In the lab, unstrained Pd (Fm-3m) shows a resistivity of 10.8 μΩ cm (bulk value). According to DFT (PBEsol), fcc Pd (under uniaxial strain of -0.8% in the [111] direction) has a phonon-limited basal-plane resistivity at 300 K of 7.971 uOhm cm, a phonon-limited resistivity along the c axis at 300 K of 7.655 uOhm cm, a λ of 0.333 and an electronic mean free path at T = 300 K of 7.728 nm.

At the BEEF-vdW level, trigonal Pd2AuIn3 intermetallic [P-3m1, trigonal] shows a lowest ω_opt(Γ) (< 0 if imaginary) of 48.00 cm⁻¹.

According to DFT (PBEsol), cubic Cs2NaAlF6 (cesium sodium aluminum fluoride) [Fm-3m, cubic] has a mean high-frequency relative permittivity of 2.329, a zero-frequency electronic refractive index (directional average) of 1.526 and a ne − no of 0.000.

According to HSE06 hybrid DFT, monoclinic SrCaLaTaO6 [Cm, monoclinic] (remark: without LO-TO splitting) has a maximum zone-center phonon frequency (no LO-TO splitting) of 786 cm⁻¹.

At the vdW-DF-cx level, orthorhombic MgIr3 intermetallic [Imm2, orthorhombic] (biaxially strained by -1.5% in the (001) plane) shows a theoretical VBM–CBM gap of 0.00 eV.

At the PET-OMAD-S (machine-learned potential) level, tetragonal Pb4CdTeSe4 [I4/m, tetragonal] shows a cell volume per atom of 28.1 Å³/atom.

At the WC level, tetragonal Sr2Mg2SiGe [P4mm, tetragonal] (remark: doubtful: it includes the strain energy of another functional's geometry) shows a ΔHf of -0.50 eV atom⁻¹.

At the PBEsol0 level, orthorhombic Pb3HgSTe3 [Amm2, orthorhombic] shows a theoretical VBM–CBM gap of 1.55 eV.

At the SevenNet-l3i5+D3(BJ) (machine-learned potential) level, monoclinic Cs2OsO2Br4 [C2/m, monoclinic] shows a bulk elastic modulus of 13 GPa.

According to DFT-LDA, monoclinic ordered Sn0.5Ge0.25Si0.25 [Cm, monoclinic] has a cell volume per atom of 21.9 Å³/atom.

According to r2SCAN meta-GGA, tetragonal HfCu5Al intermetallic [P4/mmm, tetragonal] has a DOS within ~0.2 eV of EF of 0.320 states/eV per atom.

According to revPBE0, rhombohedral NiCN2 [R-3m, rhombohedral] has a max. atomic spin moment ms of 1.677 Bohr magnetons.

According to r2SCAN-L, cubic MgAuSb (magnesium gold antimonide) [F-43m, cubic] has a DOS within ~0.2 eV of EF of 0.157 states/eV per atom and a Fermi velocity averaged over the Fermi surface of 6.278 10⁵ m/s.

At the HSE06+D3 level, trigonal Ca2In2S5 (calcium indium sulfide) [P-3m1, trigonal] shows a lowest ω_opt(Γ) (< 0 if imaginary) of 23.13 cm⁻¹.

According to vdW-DF-C09, rhombohedral LaFBrI [R3m, rhombohedral] has a direction-averaged hole mass mh (harmonic mean) of 0.812 m0, a Hill-averaged shear modulus GH of 15.51 GPa, a polycrystalline Young's modulus (Hill) of 40.13 GPa, a C11 of 94.13 GPa and a C12 of 39.35 GPa.

At the r2SCAN meta-GGA level, orthorhombic NbRuRhPt intermetallic [Pmmm, orthorhombic] shows a ΔHf of -0.56 eV atom⁻¹.